crystal, case, functional, remark, result
"Si(111) with a full layer of Cl, one on each top Si atom", "etch step (*Si)2SiCl2 + F(g) → (*Si)SiCl2F + *Si• (F• breaking the Si-Si back bond; once the site has reacted with 1 Cl2), 1.15 nm^2 surface supercell", HSE06-D3(BJ)//r2SCAN+rVV10 with a ωB97M-V cluster correction, not checked against measurements; an adsorbed atom starts beneath the surface; includes the strain of a crowded layer, E_ads before reaction (negative = bound) -0.18 eV
fluorine-passivated α-Al2O3(0001) with 10.2 fluorine atoms per nm², "ligand transfer F* + Si(CH3)3(NMe2) → NMe2* + SiF(CH3)3, which hands NMe2 to a top Al atom (originally bonded to 2 O and 2 F), 1.37 nm^2 surface supercell", rev-vdW-DF2//r2SCAN+rVV10, not checked against measurements; the starting site has a lower form, "E_ads before reaction (negative = bound) -1.35 eV; energy change of reaction, separated reactants to products after desorption -0.27 eV; reaction energy from the separated reactants to the adsorbed products, before desorption -0.35 eV; product desorption energy 0.08 eV"
"Ge(111) with a full layer of H, one on each top Ge atom", "etch step (*Ge)GeH2(OH) + H(g) → *Ge• + GeH3(OH)(g) (H• breaking the last Ge-Ge back bond), 1.25 nm^2 surface supercell", HSE06-D3(BJ)//r2SCAN+rVV10, not checked against measurements, "E_ads before reaction (negative = bound) -0.01 eV; energy change of reaction, separated reactants to products after desorption -0.77 eV; reaction energy from the separated reactants to the adsorbed products, before desorption -1.13 eV; product desorption energy 0.35 eV"
clean GaN (10-10) facet, "reaction NH3(g) → NH2* + H* (dissociative adsorption; NH2 goes to the Ga atom and H to the N atom) at two top atoms that face each other across a trough (bare Ga and bare N), periodic surface cell, 1.32 nm²", r2SCAN+rVV10, not checked against measurements, E_ads before reaction (negative = bound) -1.67 eV; ΔE_rxn from the separated reactants to the product -1.69 eV
α-cristobalite SiO2(101) with 4.9 single silanols per nm², "reaction O-TaCl4* + AlHMe2 → O-TaHCl3* + AlMe2Cl (ligand swap with a co-reactant; following O-H* + TaCl5 → O-TaCl4* + HCl; the grafted Ta is bonded to one O and one OH of the surface), 1.63 nm² cell", RPBE//r2SCAN+rVV10, not checked against measurements; that state lies past the path's highest saddle, E_ads before reaction (negative = bound) -0.75 eV
"hydroxylated (010) surface of β-Ga2O3 with terminal and bridging OH densities of 5.8 and 5.8 nm⁻², respectively", "reaction OH* + tBuOH → OtBu* + H2O (surface group's replacement), periodic surface cell, 1.37 nm²", HSE06-D3(BJ)//r2SCAN+rVV10, not checked against measurements, "E_ads before reaction (negative = bound) -0.95 eV; energy change on going from the separated reactants to the separated products -0.09 eV; E(separated products, best site found) − E(separated reactants) -0.18 eV; reaction energy from separated reactants to adsorbed products, before desorption -0.82 eV; desorption energy of the gaseous product 0.73 eV"
"β-Si3N4(0001) (NH2: 6.0 nm⁻², NH: 6.0 nm⁻²)", "etch step (*N)SiF3 + H2S(g) → *NH + SiF3(SH)(g) (H2S breaking the last Si-N back bond; once the site has reacted with 2 HF; the site also has a dative bond), supercell cross-section 1.50 nm²", RPBE//r2SCAN+rVV10, not checked against measurements; the reference surface relaxed to a lower form, adsorption energy E_ads before reaction (negative = exothermic) 0.03 eV
bare monoclinic HfO2(001), "etch step PF3(g) → F (on 2 Hf) + PF2 (on 1 Hf and 1 O), with the surface's Hf-O parted (PF3 breaking its P-F bond), 1.06 nm² cell", HSE06-D3(BJ)//r2SCAN+rVV10, "not checked against measurements; the surface is metastable, as it has a lower form", E_ads before reaction (negative = bound) -0.76 eV; ΔE from the separated reactants to the product -3.22 eV
clean GaAs (110) facet, "reaction PH3(g) → PH2* + H* (dissociative adsorption; PH2 goes to the Ga atom and H to the Sb atom) at two bonded surface atoms (bare Ga and bare Sb), periodic surface cell, 1.35 nm²", HSE06-D3(BJ)//r2SCAN+rVV10, not checked against measurements, E_ads before reaction (negative = bound) -0.95 eV; ΔE_rxn from the separated reactants to the product -0.03 eV
InN(0001) surface with hydrogen adatoms, "reaction SiH2Cl2(g) + H* → SiH2Cl* + HCl(g) (exchange with a surface group; the molecule's Cl atom bonds to the surface group's H atom, and the rest of the molecule stays on the surface) at a surface In atom, 3/4 ML H, 1.30 nm² supercell", ωB97M-V//r2SCAN+rVV10, not checked against measurements, E_ads before reaction (negative = bound) -0.76 eV
"fluorinated (10-10)-oriented wurtzite ZnO, fluorine areal density 11.9×10¹⁴ cm⁻²", "ligand transfer F* + SiH2Cl2 → Cl* + SiH2FCl, which hands Cl to a top Zn atom (originally bonded to 4 F and 1 O), 1.34 nm^2 surface supercell", r2SCAN+rVV10, "not checked against measurements; the surface is metastable, as it has a lower form", "E_ads before reaction (negative = bound) -0.55 eV; energy change of reaction, separated reactants to products after desorption -0.99 eV; reaction energy from the separated reactants to the adsorbed products, before desorption -1.63 eV; product desorption energy 0.63 eV"
"hydroxylated anatase TiO2(001), with 4.7 terminal OH per nm²", "reaction OH* + MeSO3H → O3SMe* + H2O (surface group's replacement), 1.28 nm² cell", r2SCAN+rVV10, not checked against measurements, "E_ads before reaction (negative = bound) -1.03 eV; energy change on going from the separated reactants to the separated products -0.54 eV; reaction energy from separated reactants to adsorbed products, before desorption -1.36 eV; desorption energy of the gaseous product 0.82 eV"